First-principles data

Task: estimate the HSE06 result for the zirconium tungsten silicide ZrW2Si2 [No. 127].
Answer: N(E) within ~0.2 eV of EF 0.487 states/eV per atom

Q: What does LDA give for intermetallic Ba2AuCu [No. 123]?
A: The ΔEf is -0.27 eV atom⁻¹.

Q: What does RPA@r2SCAN give for the lithium rhodium sulfide LiRhS2 [No. 164]?
A: The ΔEf is -1.00 eV atom⁻¹.

Q: What does LDA+SOC give for Ga3InAs2Sb2 [No. 25] (remark: without LO-TO splitting)?
A: The ω_max(Γ) is 244 cm-1.

Task: estimate the PET-OMAD-S (machine-learned potential) result for Pb4SnSTe4 [No. 166] (+2% biaxial strain in the (10-10) plane).
Answer: lowest Γ-point phonon frequency excluding acoustic modes (imaginary reported as negative) 19.56 cm-1

Q: What does MACE-MPA-0 (machine-learned potential) give for the cesium gold oxide CsAuO2 [No. 63]?
A: The V/N is 26.7 Å³/atom.

Q: What does PBEsol give for HfRuIr6 [P4/mmm]?
A: The N(E) within ~0.2 eV of EF is 0.793 states/eV per atom, the Hill-averaged shear modulus GH is 202.4 GPa, the isotropic Young's modulus in the Voigt–Reuss–Hill (VRH) scheme is 504.8 GPa, the elastic stiffness constant C11 is 607.2 GPa, the elastic stiffness constant C12 is 143.0 GPa and the elastic stiffness constant C13 is 237.9 GPa.

Task: estimate the r²SCAN result for Zr3TiSe2Te6 [P2/m] (+2% biaxial strain in the (001) plane, other dimensions held).
Answer: N(E) within ~0.4 eV of EF 0.299 states/eV per atom

Task: estimate the HSE06+BSE result for the lithium calcium silver chloride LiCa2AgCl6 [No. 146].
Answer: lowest direct exciton binding energy 1.361 eV and refractive index at λ = 589 nm from the Bethe–Salpeter equation 1.867

Q: What does Stillinger-Weber (force field) give for Cd4Hg2S3TeSe2 [Cm] (-3.6% biaxial strain in the (001) plane, other dimensions held) (remark: without LO-TO splitting)?
A: The ω_max(Γ) is 372 cm-1.

Q: What does SOGGA give for Sr3Ga3Ge2SbO14 [P321] (+1.5% biaxial strain in the (0001) plane)?
A: The calculated bandgap is 3.07 eV.

Q: What does rev-vdW-DF2 give for AgBO2 [No. 15]?
A: The V/N is 12.3 Å³/atom.

Task: estimate the optB88-vdW result for Cd2ZnSeTe2 [No. 44].
Answer: V/N 31.4 Å³/atom

Task: estimate the PBEsol result for intermetallic Ti5Cu [No. 65] (on the lattice of V5Cu) (remark: without LO-TO splitting).
Answer: ω_max(Γ) 320 cm-1

Q: What does r²SCAN give for intermetallic Ba2NiLi [No. 160]?
A: The mass per unit volume is 3.782 g cm⁻³, the average nearest-neighbor distance ⟨dNN⟩ is 2.989 Å, the a is 4.536 Å, the c-axis lattice parameter is 25.15 Å and the mean distance d_avg of the 3 nearest atoms from the Li site is 2.619 Å.

Q: What does PBEsol give for MgCd3Se2Te2 [No. 38]?
A: The ΔEf is -0.59 eV atom⁻¹.

Q: What does HSEsol+SOC give for the zirconium titanium oxide Zr3TiO [No. 221]?
A: The N(E) within ~0.2 eV of EF is 0.645 states/eV per atom, the Hill-averaged shear modulus GH is 90.22 GPa, the isotropic Young's modulus in the Voigt–Reuss–Hill (VRH) scheme is 225.4 GPa, the elastic stiffness constant C11 is 259.4 GPa, the elastic stiffness constant C12 is 94.93 GPa and the elastic stiffness constant C44 is 95.99 GPa.

Q: What does PBEsol give for NaGaSSe [No. 24]?
A: The CBM effective mass is 0.23 m₀.

Task: estimate the PBEsol result for BeAg2I3Br [Cm] (remark: without LO-TO splitting).
Answer: ω_max(Γ) 479 cm-1

Task: estimate the EAM (force field) result for intermetallic Co4Pd [No. 12].
Answer: V/N 12.0 Å³/atom

Task: estimate the LDA result for GaAl2P2Sb [No. 119].
Answer: CBM effective mass 0.34 m₀

Q: What does r²SCAN give for Ga2AlSbAs2 [No. 21]?
A: The ΔEf is 0.05 eV atom⁻¹.

Task: estimate the r²SCAN result for TaNbSi3C5 [P3m1] (remark: doubtful: the average over energy may be far from the value at the Fermi level itself, and can even change the other way).
Answer: N(E) within ~0.2 eV of EF 0.315 states/eV per atom

Task: estimate the PET-OMat-S (machine-learned potential) result for intermetallic Rh2In3 [No. 164].
Answer: V/N 19.7 Å³/atom